Calculated properties

optB88-vdW gives substitutional tin on the arsenic site (Sn_As) in Bi4As2Se3 (space group P-3m1) (1 in every 8 substituted) a theoretical widest gap in the density of states around EF of 0.345 eV and a theoretical energy separation between the highest filled and lowest empty states of 0.000 eV. PBEsol predicts that substitutional vanadium on the tin site in Al2SnO5 (space group Cmcm) (1 in every 6 substituted) has a theoretical widest gap in the density of states around EF of 2.435 eV and a theoretical energy separation between the highest filled and lowest empty states of 0.111 eV. HSE06 gives Sn substituting for Sb in Nb3Sb2Te5 (space group I-43m) (1 in 8) a theoretical widest gap in the density of states around EF of 0.850 eV, a theoretical energy separation between the highest filled and lowest empty states of 0.067 eV, a net spin magnetization integrated over the cell of 1 μ_B and a largest atomic spin magnetic moment of 0.188 μ_B. TASK predicts that the neutral hydrogen interstitial (H_i) in GaAl3AsSb3 (space group Amm2) (32 atoms/cell) has a theoretical widest gap in the density of states around EF of 0.444 eV and a theoretical energy separation between the highest filled and lowest empty states of 0.000 eV. CAM-B3LYP gives Ac2CoSnO6 (space group C2/m) (remark: not the ground state) a theoretical widest gap in the density of states around EF of 6.965 eV, a theoretical energy separation between the highest filled and lowest empty states of 6.965 eV and a largest atomic spin magnetic moment of 2.689 μ_B. vdW-DF2 gives substitutional selenium on the bromine site (Se_Br) (next to 5 Cs and 1 Rb) in Cs3RbBr4 (space group Cmmm) (1 in every 16 substituted) a theoretical widest gap in the density of states around EF of 2.722 eV and a theoretical energy separation between the highest filled and lowest empty states of 0.064 eV. PBE0 predicts that YSc4N5 (space group C2/m) has a theoretical widest gap in the density of states around EF of 1.672 eV and a theoretical energy separation between the highest filled and lowest empty states of 1.672 eV. B1WC predicts that a neutral tellurium monovacancy (V_Te) (next to 1 Pt and 2 Sn) in Sn3PtS6Te2 (space group Cm) (24 atoms/cell) has a theoretical widest gap in the density of states around EF of 0.820 eV and a theoretical energy separation between the highest filled and lowest empty states of 0.820 eV.